When ZrNiH3 in Cmcm is calculated with r2SCAN meta-GGA, the volume is 8 Å³ per atom.

We ran phonons alone in PBEsol, at 300 K on Cu2Al3 in No. 164 and found that its mean free path of electrons at 300 K is 19.4 nm.

We ran r2SCAN meta-GGA on LaCd3 in No. 225 and found that its phonon-limited resistivity at 300 K along the best direction in r2SCAN is 20.87 μΩ cm, its ratio of the highest to the lowest resistivity by direction in r2SCAN is 1, its phonon-limited resistivity at 77 K by Ziman's formula in r2SCAN is 4.67 μΩ cm, its rise of the phonon-limited resistivity with temperature at 300 K in r2SCAN is 0.34 % per K, its Drude lifetime of the electrons at 300 K is 9.1 fs and its plasma energy in r2SCAN is 5.08 eV.

We ran GGA-PBEsol on Ti2AuN MAX phase and found that its phonon-limited resistivity at 300 K along the best direction is 24.10 μΩ cm, its ratio of the highest to the lowest resistivity by direction is 1.26, its phonon-limited resistivity at 77 K by Ziman's formula is 2.15 μΩ cm, its rise of the phonon-limited resistivity with temperature at 300 K is 0.442 % per K, its Drude lifetime of the electrons at 300 K is 25.6 fs and its plasma energy in PBEsol is 2.72 eV.

We ran r2SCAN meta-GGA on Cs3Sn2F7 in No. 42 and found that its net magnetic moment is 0.0 μB per atom.

We ran r2SCAN, from the Fermi surface on BiNi3Se6 in No. 148 and found that its mean plasma frequency is 1.31 eV.

We ran GGA-PBEsol on BaIn6 in No. 65 and found that its net magnetic moment is 0.0 μB per atom.

When Na2BaP2 in No. 139 is calculated with r2SCAN, without spin-orbit coupling, the mean electron effective mass is 0.45 electron masses.

When Li2ThN2 in No. 164 is calculated with r2SCAN+rVV10, the net magnetic moment is 0.0 μB per atom.

When rocksalt thallium chloride is calculated with r2SCAN+rVV10, the density is 6.18 g/cm³, the energy above competing phases is 38 meV/atom and the cohesive energy is 3.01 eV/atom. Measurements on it find a density of 6.37 g/cm³ (NaCl structure). Measurements on TlCl (Pm-3m) find a cohesive energy of 121.7 kcal/mol, or 2.639 eV per atom.

When Pb2TeI2 in No. 166 is calculated with vdW-DF3-opt2, the theoretical band gap is 1.4 eV.

We ran r2SCAN meta-GGA on YbSc2 in I4/mmm and found that its volume is 28 Å³ per atom.